Computed values

Calculations on Hf₂Mo₂C₃ in C2/m, monoclinic with PET-OMat-S (machine-learned potential) yield a min. optical phonon freq. at Γ (imag. as negative) of 134.7 1/cm.